C15 LaRh2 (space group Fd-3m) by r²SCAN+rVV10 => E_f -0.73 eV per atom
AuSiP₂ (space group P4̄m2) by LDA => E_f -0.12 eV per atom
Co-Ni-Pt-Ga compound Co₄NiPtGa₆ (space group I4/mmm) by r2SCAN => E_f -0.26 eV per atom
Rh3CuIn4 (space group P4/mmm) by r2SCAN => E_f -0.37 eV per atom
W₂HfSi₂C₅ (space group P3m1) by LDA (remark: doubtful: it includes the strain energy of another functional's geometry) => E_f 0.27 eV per atom
lanthanum yttrium thallium sulfide LaYTl₂S₄ (space group P2/m) by MS1 => E_f -1.59 eV per atom
Zr-In compound Zr₅In (space group Cmmm) by r2SCAN => E_f -0.18 eV per atom
Nb2MoZn (space group P4/mmm) by BLYP => E_f -0.05 eV per atom
Fe-Co-Ni compound FeCo₄Ni (space group P3m1) by AM05 (remark: doubtful: it includes the strain energy of another functional's geometry) => E_f 0.05 eV per atom
barium lutetium oxide Ba₂Lu₂O₅ (space group Ima2) by LDA (remark: doubtful: it includes the strain energy of another functional's geometry) => E_f -3.38 eV per atom
ordered W₀.₇₅Mo₀.₂₅S₁.₂₅Se₀.₇₅ (space group P3m1) by optB86b-vdW (remark: doubtful: it includes the strain energy of another functional's geometry) => E_f -0.83 eV per atom
scandium zinc oxide Sc₃ZnO (space group P6₃/m) by r2SCAN => E_f -1.45 eV per atom